First-principles data

* HgZn$_3$S$_3$Te in P3m1, (11-20) surface, 8.0 Å slab: DFT (PBEsol) computed smallest direct gap 1.410 eV
* Ti-Mn-Co compound Ti$_4$MnCo$_3$ in P4/mmm: DFT (PBEsol) density of states within about 0.4 eV of the Fermi level 0.941 states/eV per atom
* barium magnesium aluminum germanide Ba$_2$Mg$_3$AlGe$_4$ in P-4m2, neutral Ba-site vacancy, calculated in a cell of 30 atoms: DFT (r2SCAN) mean outward shift of the defect site's first shell of neighbours -0.053 Å, largest shift of a host atom 0.650 Å
* Ta-Co-Ni-Al compound Ta$_2$CoNi$_5$Al$_4$ in I4/mmm: hybrid DFT (HSE06) density of states within about 0.4 eV of the Fermi level 0.488 states/eV per atom, energy of mixing from TaCo3Al2 and TaNi3Al2 in the P4/mmm structure 16.97 meV/atom
* Mg-Ga-Al compound Mg$_2$Ga$_2$Al$_3$ in C2/m, (110) surface, 11.2 Å slab: r²SCAN+D4 (remark: doubtful: it includes the strain energy of another functional's geometry) surface energy 1.1 J/m²
* RhNaRb2F6 in #225, (110) slab, 12.0 Å film: DFT (PBEsol) surface energy 0.4 J/m²
* Pd6SnTe2 in I4mm, (100) surface, 6.0 Å film: hybrid DFT (HSE06) density of states within about 0.2 eV of the Fermi level 0.322 states/eV per atom
* Au-Cu-Ag compound Au$_9$Cu$_8$Ag in Cm, two widely spaced dopants: DFT (PBEsol) (remark: doubtful: the cell, or its vacuum, may be too small for this result) interaction energy of the pair (negative for attraction) 0.083 eV